Calculated properties

- ordered CaAl0.5Ga3.5 (C222): optB88-vdW (remark: doubtful: it includes the strain energy of another functional's geometry) CaAl4–CaGa4 mixing energy (I4/mmm endmembers as reference) -10.13 meV atom⁻¹
- ordered CaAl3.5Ga0.5 (C222): HISS (remark: doubtful: it includes the strain energy of another functional's geometry) CaAl4–CaGa4 mixing energy (I4/mmm endmembers as reference) 8.584 meV atom⁻¹